Formula; Symmetry; Functional; Real part ε_1 of the complex permittivity for 633 nm light; Imaginary part of the dielectric function at 633 nm
Sc2CuAgSn2; P3m1; r2SCAN meta-GGA; 5.2; 29